Calculated properties

| Crystal | System | Method | Remark | Result |
|---|---|---|---|---|
| methylated amorphous SiO2 (a model of SiOCH), with 2.8 Si-CH3 and 1.4 OH per nm² | reaction BuPO3H2 → O2P(OH)Bu* + H* (by O-H scission, opening one of the surface's Si-O bonds; BuPO3H2 = butylphosphonic acid), 1.45 nm² cell, gas at 10 Pa | transition-state theory on ωB97M-V//r2SCAN+rVV10 | r2SCAN+rVV10 missed its lab check on sticking probabilities; a lower path may exist; one patch of a glass that a learned potential made; the product can fall back, so it assumes a further step that takes 1 s; the slab may have a lower form; with estimated vibrations | log10 of the net rate per site in s⁻¹, ignoring competing reactions (150 °C) -10.0; log10 of the net rate per site in s⁻¹, ignoring competing reactions (250 °C) -11.2; log10 of the net rate per site in s⁻¹, ignoring competing reactions (350 °C) -12.1; log10 of the net rate per site in s⁻¹, ignoring competing reactions (450 °C) -12.7 |
| a-Si3N4 with 4.3 NH2/nm² and 4.3 NH/nm² | reaction Mo(MeCp)(CO)2(NO) → Mo(MeCp)(CO)(NO)* + CO (Mo(MeCp)(CO)2(NO) = dicarbonyl(methylcyclopentadienyl)(nitrosyl)molybdenum), supercell area 1.16 nm², p_gas = 10 Pa | transition-state theory on ωB97M-V//r2SCAN+rVV10 | r2SCAN+rVV10 missed its lab check on sticking probabilities; its edge-sharing tetrahedra may be unusually reactive; one patch of a glass that a learned potential made; the slab has a lower form | log10 of the net rate per site in s⁻¹, ignoring competing reactions (150 °C) -4.7; log10 of the net rate per site in s⁻¹, ignoring competing reactions (250 °C) -4.1; log10 of the net rate per site in s⁻¹, ignoring competing reactions (350 °C) -3.7; log10 of the net rate per site in s⁻¹, ignoring competing reactions (450 °C) -3.4 |
| amorphous Al2O3 with 7.2 OH per 100 Å² of surface | reaction O-[C4H12NSi]* + WCl5 → O-WCl4* + [C4H12NSi]Cl at a full inhibitor layer of bis(dimethylamino)dimethylsilane (bound by SiMe2(NMe2)2 + H* → SiC4H12N* + C2H7N; 1.8 per nm²), supercell area 1.11 nm², p_gas = 10 Pa | transition-state theory on r2SCAN+rVV10 | not checked against measurements; from a constrained structure, not a true saddle; one patch of a glass that a learned potential made; the slab has a lower form; the true top may be higher; with estimated vibrations | log10 of the net rate per site in s⁻¹, ignoring competing reactions (250 °C) 2.8; log10 of the net rate per site in s⁻¹, ignoring competing reactions (400 °C) 2.0; log10 of the net rate per site in s⁻¹, ignoring competing reactions (550 °C) 1.4 |
| bare Ru(0001) | reaction Ru(tmm)(CO)3 → Ru(tmm)(CO)2* + CO* (Ru(tmm)(CO)3 = tricarbonyl(trimethylenemethane)ruthenium) at a full inhibitor layer of bis(dimethylamino)dimethylsilane (bound by SiMe2(NMe2)2 → SiC6H17N2* + ½ H2; 1.9 per nm²), 1.57 nm² cell, gas at 10 Pa | transition-state theory on optB88-vdW//r2SCAN+rVV10 | not checked against measurements; from a constrained structure, not a true saddle; the inhibitors move aside, over an unknown barrier; the top may be a constrained point on the way into the layer; with estimated vibrations | log10 of the net rate per site in s⁻¹, ignoring competing reactions (150 °C) -12.4; log10 of the net rate per site in s⁻¹, ignoring competing reactions (250 °C) -10.4; log10 of the net rate per site in s⁻¹, ignoring competing reactions (350 °C) -8.9 |
| bare W(110) | reaction PhCOOH → C7H5O2* + H* (by C-H scission; PhCOOH = benzoic acid), 1.13 nm² cell, gas at 10 Pa | transition-state theory on optB88-vdW//r2SCAN+rVV10 | r2SCAN+rVV10 missed its lab check on sticking probabilities; assumes that the H is carried off; with estimated vibrations | log10 of the net rate per site in s⁻¹, ignoring competing reactions (150 °C) 3.2; log10 of the net rate per site in s⁻¹, ignoring competing reactions (250 °C) 4.3; log10 of the net rate per site in s⁻¹, ignoring competing reactions (350 °C) 4.3; log10 of the net rate per site in s⁻¹, ignoring competing reactions (450 °C) 4.2 |
| amorphous HfO2 with 6.7 OH per 100 Å² of surface | reaction HfCl4 → HfCl3* + Cl* at a full inhibitor layer of acetic acid (bound by AcOH + OH* → C2H3O2* + H2O; 6.7 per nm²), supercell area 1.19 nm², p_gas = 10 Pa | transition-state theory on ωB97M-V//r2SCAN+rVV10 | not checked against measurements; from a constrained structure, not a true saddle; one patch of a glass that a learned potential made; other bonds change too; the final products' energy is unknown; with estimated vibrations | log10 of the net rate per site in s⁻¹, ignoring competing reactions (150 °C) -34.4; log10 of the net rate per site in s⁻¹, ignoring competing reactions (250 °C) -25.5; log10 of the net rate per site in s⁻¹, ignoring competing reactions (350 °C) -21.1 |